DFT results

* In2(C2O4)(SeO3)2·4H2O (P-1): r2SCAN+rVV10 formation energy per atom -1.2 eV atom⁻¹
* Mg5ScAl7Si5N18 (P1): DFT-r2SCAN formation energy per atom -1.5 eV atom⁻¹
* CsWO3(OH) (P21/c): DFT-r2SCAN formation energy per atom -2.1 eV atom⁻¹
* InLi2Tl (Fm-3m): DFT-r2SCAN formation energy per atom -0.3 eV atom⁻¹
* HfH3 (hafnium trihydride) (Pm-3n): DFT-r2SCAN formation energy per atom -0.3 eV atom⁻¹
* ThSi2-type BaGe2 (I41/amd): DFT-PBE formation energy per atom -0.5 eV atom⁻¹
* CsVOF4 (cesium tetrafluorooxovanadate(V)) (P4): r2SCAN+rVV10 formation energy per atom -3.1 eV atom⁻¹
* NaPtSe2Tl (Cmc2_1): DFT-HSE06 formation energy per atom -0.7 eV atom⁻¹
* SbOBr (antimonyl bromide) (C2/m): r2SCAN+D4 formation energy per atom -1.1 eV atom⁻¹
* Mg4ZnO5 (I4/mmm): DFT-HSE06 formation energy per atom -2.5 eV atom⁻¹
* CF2Si (P3m1): DFT-r2SCAN formation energy per atom -1.4 eV atom⁻¹
* HfLuN2 (R-3m): DFT-r2SCAN formation energy per atom -2.0 eV atom⁻¹
* CaMn2Pt3 (P6/mmm): DFT-r2SCAN formation energy per atom -0.7 eV atom⁻¹
* ClMoNbO5 (Pm): optB86b-vdW formation energy per atom -2.2 eV atom⁻¹
* Al5CuLi (P4/mmm): DFT-r2SCAN formation energy per atom -0.1 eV atom⁻¹
* Bi3Mg4Na4Sb (Pmc2_1): r2SCAN+rVV10 formation energy per atom -0.5 eV atom⁻¹
* ClSe3Tl (P2): r2SCAN+rVV10 formation energy per atom -0.4 eV atom⁻¹
* Br2C2O4Pb2 (C2/m): DFT-r2SCAN formation energy per atom -1.2 eV atom⁻¹
* Li15Cu8Si8 (R-3m): DFT-r2SCAN formation energy per atom -0.3 eV atom⁻¹
* CsSe5Y4 (P-6m2): r2SCAN+rVV10 formation energy per atom -2.0 eV atom⁻¹
* Li2(NH2)Br (Pm): HSE06+D3 formation energy per atom -0.9 eV atom⁻¹
* S5TiW (Pmn2_1): r2SCAN+rVV10 formation energy per atom -1.0 eV atom⁻¹
* Ho2O6TiZn (P2_1/c): DFT-PBEsol formation energy per atom -3.1 eV atom⁻¹
* CaLiPd2Sb2 (P-3m1): DFT-r2SCAN formation energy per atom -0.8 eV atom⁻¹